Calculated properties

* [RuF3(OH)2(H2O)]⁻ anion in water, spin-1 octahedral complex: B3LYP-D4/C-PCM with 12 explicit outer waters mean bond length from Ru to F 1.959 Å, mean bond length from Ru to hydroxide 1.939 Å, mean bond length from Ru to water 2.079 Å, number of hydrogen bonds donated to the outer waters 4, number of hydrogen bonds accepted from the outer waters 7
* [RuO2F2(OH)]⁻ anion in water, trigonal bipyramidal, triplet: B3LYP-D4/C-PCM with 12 explicit outer waters mean bond length from Ru to F 1.978 Å, mean bond length from Ru to oxo 1.712 Å, mean bond length from Ru to hydroxide 1.852 Å, number of hydrogen bonds donated to the outer waters 1, number of hydrogen bonds accepted from the outer waters 5